{"formula": "La2(CN2)3", "sg": "C2/m", "xc": "r2SCAN", "effective hole mass along the crystallographic c axis [m_e]": 1.3, "hole effective mass perpendicular to the bc plane [m_e]": 16, "hole effective mass along the b axis [m_e]": 22}
{"formula": "SnICl", "sg": "Pnma, no. 62", "xc": "r2SCAN+rVV10", "hole effective mass along the b axis [m_e]": 0.69, "hole effective mass along [100] [m_e]": 1.9, "effective hole mass along the crystallographic c axis [m_e]": 1.9}
{"formula": "KBa4Cl10", "sg": "C2/m, no. 12", "xc": "r2SCAN+rVV10", "hole effective mass mh* at 4° from [100] [m_e]": 15, "hole effective mass along the b axis [m_e]": 37}
{"formula": "AlH3", "sg": "Cmcm, no. 63", "xc": "r2SCAN", "hole effective mass along the b axis [m_e]": 0.58, "hole effective mass along [100] [m_e]": 1.4, "effective hole mass along the crystallographic c axis [m_e]": 2.8}
{"formula": "Er3CuSiS7", "sg": "P63, no. 173", "xc": "r2SCAN", "in-plane (ab) hole effective mass [m_e]": 1.0, "effective hole mass along the crystallographic c axis [m_e]": 3.8}
{"formula": "Ba2Lu2O5", "sg": "P4/mmm", "xc": "r2SCAN", "in-plane (ab) hole effective mass [m_e]": 1.2}
{"formula": "Al2Ge2O7", "sg": "P21/c, no. 14", "xc": "r2SCAN", "hole effective mass at 34° from the c axis [m_e]": 1.0, "hole effective mass along the b axis [m_e]": 6.1, "hole effective mass at 34 degrees from the direction perpendicular to the bc plane [m_e]": 12}
{"formula": "C12H6N2S4", "sg": "P21/c, no. 14", "xc": "r2SCAN+rVV10", "mh* at 27° from [101] [m_e]": 1.2, "hole effective mass along the b axis [m_e]": 1.6, "mh* at 17° from [10−1] [m_e]": 36}
{"formula": "Yb2Cu3(TeO3)4Cl4", "sg": "P-1, no. 2", "xc": "r2SCAN+rVV10", "hole effective mass mh* at 3° from [100] [m_e]": 6.1, "hole mass 4° off the (010) normal [m_e]": 24}
{"formula": "Cs4YNp3S8", "sg": "R-3m, no. 166", "xc": "r2SCAN+rVV10", "in-plane (ab) hole effective mass [m_e]": 1.0, "effective hole mass along the crystallographic c axis [m_e]": 14}
{"formula": "C14H18Cl2N2O2", "sg": "P-1, no. 2", "xc": "r2SCAN+rVV10", "hole effective mass along [100] [m_e]": 2.4, "mh* (3° from b) [m_e]": 14}
{"formula": "TbTaO4", "sg": "C2/c", "xc": "r2SCAN", "effective mass of holes at 10° to the ab-plane normal [m_e]": 1.1, "hole effective mass mh* at 10° from [100] [m_e]": 3.0, "hole effective mass along the b axis [m_e]": 6.3}
{"formula": "Mg4NCl5", "sg": "C2/m, no. 12", "xc": "r2SCAN+rVV10", "hole effective mass along the b axis [m_e]": 0.41}
{"formula": "Y2Mn3Sb3O14", "sg": "C2/m", "xc": "r2SCAN+U", "hole effective mass at 3° from the c axis [m_e]": 2.3, "hole effective mass at 3 degrees from the direction perpendicular to the bc plane [m_e]": 4.8, "hole effective mass along the b axis [m_e]": 7.0}
{"formula": "Cs3TlV2Br9", "sg": "C2/m, no. 12", "xc": "r2SCAN+U+rVV10", "effective mass of holes in the [101] direction [m_e]": 13, "mh* at 17° from [10−1] [m_e]": 49}
{"formula": "K3VF6", "sg": "C2/m, no. 12", "xc": "r2SCAN+U", "hole effective mass along the b axis [m_e]": 43, "hole effective mass mh* at 13° from [100] [m_e]": 50}
{"formula": "GaSi3C3N", "sg": "Pm, no. 6", "xc": "r2SCAN", "hole effective mass along the b axis [m_e]": 0.42, "hole effective mass at 13 degrees from the direction perpendicular to the bc plane [m_e]": 1.5, "hole effective mass at 13° from the c axis [m_e]": 2.0}
{"formula": "Mn2PtSe6", "sg": "C2/m", "xc": "r2SCAN+rVV10", "hole effective mass at 26° from the c axis [m_e]": 0.42, "hole effective mass along the b axis [m_e]": 1.7, "mh* at 13° from [101] [m_e]": 2.0}
{"formula": "YBiBr6", "sg": "C2, no. 5", "xc": "r2SCAN+rVV10", "hole effective mass at 2 degrees from the direction perpendicular to the bc plane [m_e]": 1.3, "hole effective mass at 2° from the c axis [m_e]": 2.4, "hole effective mass along the b axis [m_e]": 3.0}
{"formula": "BaSrLaBiO6", "sg": "P-1, no. 2", "xc": "r2SCAN", "mh* at 4° from [1−10] [m_e]": 2.9, "hole effective mass at 5° from the c axis [m_e]": 4.3, "mh* at 7° from [110] [m_e]": 10}
{"formula": "double half-Heusler Ti2FeNiSb2", "sg": "I-42d, no. 122", "xc": "r2SCAN", "in-plane (ab) hole effective mass [m_e]": 1.5, "effective hole mass along the crystallographic c axis [m_e]": 12}
{"formula": "SrSe3", "sg": "P21, no. 4", "xc": "r2SCAN+rVV10", "mh* at 11° from [10−1] [m_e]": 1.4, "hole effective mass along the b axis [m_e]": 1.8, "hole effective mass at 20 degrees from the direction perpendicular to the bc plane [m_e]": 2.0}
{"formula": "NaNd2RuO6", "sg": "P21/c", "xc": "r2SCAN", "hole effective mass along the b axis [m_e]": 3.1, "hole effective mass mh* at 14° from [100] [m_e]": 6.5, "effective mass of holes at 14° to the ab-plane normal [m_e]": 15}
{"formula": "CsTlSiSeS2", "sg": "C2/m, no. 12", "xc": "r2SCAN+rVV10", "hole effective mass along the b axis [m_e]": 0.55, "hole effective mass at 7° from the c axis [m_e]": 5.2, "hole effective mass at 7 degrees from the direction perpendicular to the bc plane [m_e]": 7.0}